Calculated properties

crystal, space group, case, theory, remark, result
potassium zinc fluoride (K3ZnF6), "P-1, No. 2", "O-for-F substitution (O_F) (site 1 of 3), 1 out of 18", HSE, -, density of states N(E) averaged over approximately E_F ± 0.4 eV 0.386 states/eV per atom
intermetallic NiCu5In2, "P4/mmm, No. 123", "neutral In vacancy (V_In) (next to 12 Cu), 32 atoms per supercell", GGA-PBEsol, -, density of states N(E) averaged over approximately E_F ± 0.4 eV 0.402 states/eV per atom
hafnium titanium nitride (Hf5TiN6), "R32, No. 155", "neutral B interstitial (B_i), 48 atoms per supercell", HSE, -, density of states N(E) averaged over approximately E_F ± 0.4 eV 0.221 states/eV per atom
Al2AsSb, "R-3m, No. 166", "Bi-for-Sb substitution (Bi_Sb), 1 out of 13", AM05, -, density of states N(E) averaged over approximately E_F ± 0.4 eV 0.362 states/eV per atom
GeSi13C2, Cm, "neutral C-on-Si antisite (site 6 of 10), 32-atom cell", GFN1-xTB (tight binding), -, density of states N(E) averaged over approximately E_F ± 0.4 eV 0.167 states/eV per atom
intermetallic Zr2Cu2Zn, "P4/mbm, No. 127", "Li-for-Zn substitution (Li_Zn), 1 out of 6", r2SCAN+SOC, -, density of states N(E) averaged over approximately E_F ± 0.4 eV 0.851 states/eV per atom
Nb3W9S16Cl2Te6, "Cm, No. 8", distant dopant pair, rVV10, -, density of states N(E) averaged over approximately E_F ± 0.4 eV 0.249 states/eV per atom
intermetallic Ti3Nb2, "I4/mmm, No. 139", -, HSE, -, density of states N(E) averaged over approximately E_F ± 0.4 eV 1.204 states/eV per atom
titanium nickel germanide (TiNi3Ge2), "P6_3/mmc, No. 194", "Si-for-Ge substitution (Si_Ge), 1 out of 12", GGA-PBEsol, -, density of states N(E) averaged over approximately E_F ± 0.4 eV 0.699 states/eV per atom
intermetallic Fe8CoNi, "P3m1, No. 156", -, r²SCAN, -, density of states N(E) averaged over approximately E_F ± 0.4 eV 0.941 states/eV per atom; spin polarization P close to the Fermi level -70.31 %; largest local magnetic moment (spin contribution) 2.645 μB
AlB3N3P, "Imm2, No. 44", -, rev-vdW-DF2, -, density of states N(E) averaged over approximately E_F ± 0.4 eV 0.186 states/eV per atom
calcium platinum zinc silicide (CaPt2ZnSi), "P4/nmm, No. 129", "neutral Pt on the Si site (Pt_Si), 30 atoms per supercell", r2SCAN+SOC, -, density of states N(E) averaged over approximately E_F ± 0.4 eV 0.408 states/eV per atom
MnCuGa, P-62m, "Cd substituting for Ga, 1 in 9", GGA-PBEsol, -, density of states N(E) averaged over approximately E_F ± 0.4 eV 0.561 states/eV per atom; spin polarization P close to the Fermi level -38.50 %; net spin magnetization integrated over the cell 28.12 μB; largest local magnetic moment (spin contribution) 3.122 μB
platinum palladium fluoride (Pt2PdF9), "P321, No. 150", "neutral Pt vacancy (V_Pt), 36 atoms per supercell", SG4, "doubtful: a missing or small moment may come from starting with too little spin, or none", density of states N(E) averaged over approximately E_F ± 0.4 eV 0.520 states/eV per atom
WC-type ZrTe, -, "Se-for-Te substitution (Se_Te), 1 out of 18", SOGGA11, -, density of states N(E) averaged over approximately E_F ± 0.4 eV 0.314 states/eV per atom
Ca2Cu4Zn3Al, P-4m2, "Pb substituting for Al, 1 in 4", BEEF-vdW, -, density of states N(E) averaged over approximately E_F ± 0.4 eV 0.455 states/eV per atom
zirconium ruthenium telluride (Zr6RuTe2), "P31m, No. 157", "Br-for-Te substitution (Br_Te), 1 out of 6", LDA, -, density of states N(E) averaged over approximately E_F ± 0.4 eV 0.855 states/eV per atom
zirconium aluminum sulfide (Zr3AlS), "Cmcm, No. 63", "neutral native S interstitial (S_i), 30 atoms per supercell", r2SCAN+SOC, -, density of states N(E) averaged over approximately E_F ± 0.4 eV 0.535 states/eV per atom
intermetallic Mg4ZnIn5, "P-1, No. 2", "neutral In vacancy (V_In) (next to 4 In, 7 Mg and 1 Zn), 30 atoms per supercell", GGA-PBEsol, -, density of states N(E) averaged over approximately E_F ± 0.4 eV 0.397 states/eV per atom
intermetallic Mn6CoPt, "P4/mmm, No. 123", -, GGA-PBEsol, doubtful, density of states N(E) averaged over approximately E_F ± 0.4 eV 0.871 states/eV per atom; spin polarization P close to the Fermi level -6.34 %; largest local magnetic moment (spin contribution) 2.589 μB
MgLa2Y, P4mm, "neutral La vacancy (next to 8 La and 4 Mg), 32-atom cell", r²SCAN, -, density of states N(E) averaged over approximately E_F ± 0.4 eV 1.188 states/eV per atom
antiperovskite Co4N, -, "Cu-for-Co substitution (Cu_Co) (12-fold site), 1 out of 32", r²SCAN, -, density of states N(E) averaged over approximately E_F ± 0.4 eV 0.861 states/eV per atom; spin polarization P close to the Fermi level -77.82 %; net spin magnetization integrated over the cell 51.79 μB; largest local magnetic moment (spin contribution) 2.111 μB
yttrium palladium germanide (Y2PdGe2), "P4/mbm, No. 127", -, HSEsol, -, density of states N(E) averaged over approximately E_F ± 0.4 eV 0.473 states/eV per atom
β-W-type Nb3In, -, "Mn-for-Nb substitution (Mn_Nb), 1 out of 24", r²SCAN, -, density of states N(E) averaged over approximately E_F ± 0.4 eV 1.062 states/eV per atom; spin polarization P close to the Fermi level -4.37 %; net spin magnetization integrated over the cell 4.264 μB; largest local magnetic moment (spin contribution) 3.961 μB
IrRhNiAl3, P3m1, -, HSE, -, density of states N(E) averaged over approximately E_F ± 0.4 eV 0.390 states/eV per atom
chromium titanium hafnium nitride (CrTiHfN3), "P3m1, No. 156", "neutral Ti vacancy (V_Ti), 24 atoms per supercell", MN15-L, not the ground state, density of states N(E) averaged over approximately E_F ± 0.4 eV 0.211 states/eV per atom; spin polarization P close to the Fermi level 14.00 %; net spin magnetization integrated over the cell 11.04 μB; largest local magnetic moment (spin contribution) 3.073 μB
Mg2Pt4AlSi3, P-4m2, "neutral Pt-on-Mg antisite, 40-atom cell", r2SCAN+SOC, -, density of states N(E) averaged over approximately E_F ± 0.4 eV 0.358 states/eV per atom
AgZnGa, I4mm, "Cd substituting for Zn, 1 in 9", SOGGA11, -, density of states N(E) averaged over approximately E_F ± 0.4 eV 0.247 states/eV per atom
intermetallic V2AlGa2, "P1, No. 1", -, v2-sregTM, -, density of states N(E) averaged over approximately E_F ± 0.4 eV 0.470 states/eV per atom
intermetallic TiRh3, "Pm-3m, No. 221", -, BEEF-vdW, -, density of states N(E) averaged over approximately E_F ± 0.4 eV 0.942 states/eV per atom
intermetallic Fe4CoGa, "P4/mmm, No. 123", "Sn-for-Ga substitution (Sn_Ga), 1 out of 4", BLYP, -, density of states N(E) averaged over approximately E_F ± 0.4 eV 0.874 states/eV per atom; spin polarization P close to the Fermi level -42.10 %; net spin magnetization integrated over the cell 42.71 μB; largest local magnetic moment (spin contribution) 2.622 μB
tantalum tin platinum selenide (TaSn2PtSe8), "P3m1, No. 156", -, rev-vdW-DF2, -, density of states N(E) averaged over approximately E_F ± 0.4 eV 0.265 states/eV per atom